underdense amorphous InGaZnO4 of density 5.53 g/cm³, O atom (bonded to 2 Ga and 1 Zn; 3.50 Å from the defect) at an O vacancy holding two H (charge 0; as two H on metals; the missing O was bonded to 3 In and 1 Ga; nearest metals Ga at 1.9 Å, In at 2.3 Å, In at 2.4 Å, In at 2.8 Å and Zn at 3.3 Å) | HSE06 on r2SCAN geometries (remark: such values missed their lab check; a learned potential made the glass; includes a lasting rearrangement of the glass) | quadrupole coupling C_Q of ¹⁷O 5.06 MHz
F-43m BAs containing 5.7×10²⁰ cm⁻³ of C_As defects (1.56% of As sites), periodic dopants in the neutral charge state, lattice vectors of the r2SCAN-relaxed undoped host, spin-orbit effects omitted | HSE06 on r2SCAN geometries (remark: not checked against measurements) | Fermi level below the valence band edge (undoped host with as many holes in rigid bands) 0.248 eV | density of states at the Fermi level (undoped host with as many holes in rigid bands) 3.6e+21 per eV per cm³
tetragonal O3PbTi, Rh atom occupying a Pb lattice site | DD-RSH-CAM | zero phonon line (hole capture at charge -1) 1.95 eV | relaxation energy (hole capture at charge -1) 0.64 eV | mean phonon energy (hole capture at charge -1) 57 meV | lower bound on the Huang Rhys factor (hole capture at charge -1) 11.3 | classical barrier to nonradiative capture (hole capture at charge -1) 0.67 eV | emission peak if radiative (hole capture at charge -1) 1.31 eV
bare α-Al2O3(0001), etch step CF4(g) → CF2 (on 1 O) + 2 F (each on 1 Al), with the surface's O-Al formed, and O-Al parted (CF4 breaking its C-F bond), 1.37 nm² cell | transition-state theory on r2SCAN+rVV10 (remark: not checked against measurements) | log10 of the rate of crossing the barrier in s⁻¹ (from the gas at 1 Torr, per free site, 25 °C) -19.8 | log10 of the rate of crossing the barrier in s⁻¹ (from the gas at 1 Torr, per free site, 250 °C) -10.4 | log10 of the rate of crossing the barrier in s⁻¹ (from the gas at 1 Torr, per free site, 600 °C) -5.2 | log10 of the rate constant of crossing the barrier in s⁻¹ (from the adsorbed state, 25 °C) -16.1 | log10 of the rate constant of crossing the barrier in s⁻¹ (from the adsorbed state, 250 °C) -3.9 | log10 of the rate constant of crossing the barrier in s⁻¹ (from the adsorbed state, 600 °C) 2.7